Within Tersoff (force field), SiGe (P-3m1, no. 164) (+1.2% (0001) biaxial strain) is found to have an atomic volume of 21.7 A^3/atom.

Within AM05, Nb2Ge3C5 (R3m) (on the lattice of Nb2Si3C5) is found to have a N(E) within ~0.2 eV of E<sub>F</sub> of 0.358 states/eV per atom.

Within r2SCAN, Cd<sub>2</sub>SSe (R-3m, no. 166) is found to have a Voigt–Reuss–Hill shear modulus of 35.72 GPa, a VRH Young's modulus of 92.59 GPa, an elastic stiffness constant C<sub>11</sub> of 122.2 GPa, an elastic stiffness constant C<sub>12</sub> of 51.65 GPa and an elastic stiffness constant C<sub>13</sub> of 53.05 GPa.

Within LDA, Na<sub>3</sub>NbSe<sub>4</sub> (I-43m, no. 217) is found to have a B<sub>0</sub> of 28 GPa.

rock-salt TiC (Fm-3m) (at 5 GPa) was studied in PBE (remark: without LO-TO splitting), where its highest optical phonon frequency at Γ equals 533 cm⁻¹.

Sc<sub>2</sub>GeSiO<sub>7</sub> (Cm, no. 8) was studied in HSE06, where its theoretical E<sub>g</sub>^dir equals 6.549 eV.

AuSbSSe (Amm2) (at 2 GPa) was studied in PBEsol, where its atomic volume equals 20.7 A^3/atom.

Within PW91, HfZr<sub>3</sub>O<sub>8</sub> (P-4m2, no. 115) (+0.8% (001) biaxial strain) is found to have an E<sub>strained</sub> − E<sub>unstrained</sub> of 2.459 meV per atom and a mean in-plane normal stress in the tension-positive convention of 4.230 GPa.